First-principles data

compound & space group & case & functional & volume [Å³ per atom] \\
\hline
Na$_{4}$Ga$_{3}$Ge & Pmm2, no. 25 & - & SevenNet-0 (machine-learned potential) & 27.4 \\
LaY3Ag2 & P4/mmm & +3.6% uniaxial strain along [110] & SevenNet-l3i5 (machine-learned potential) & 28.4 \\